First-principles data

[r2SCAN ΔSCF on r2SCAN+rVV10 geometries] bare W(110) surface, surface W atom (bonded to 10 W, and to O and C of the adsorbate; level with the adsorbate-free surface's top heavy atom; one of 3 alike) beside intact adsorbed Mo(CO)6, coverage 0.88 per nm² (remark: its lab check passed, but had no case like this; at best metastable, as a reacted form is lower): W 4f7/2 core-electron binding energy (CEBE) from EF on a scale anchored to one measured line = 31.35 eV, W 4f7/2 BE shift from the substrate signal = -0.04 eV, ΔBE_initial(W 4f7/2) vs. substrate peak = 0.05 eV, relaxation contribution to the W 4f7/2 chemical shift with respect to the substrate peak = -0.09 eV